compound & symmetry & theory & lowest q = 0 optical phonon frequency ν$_{opt}$ (minus sign if imaginary) [1/cm] \\
\hline
Nb$_{4}$W$_{2}$AgCu & R$\bar{3}$m & DFT (PBEsol) & 85.98 \\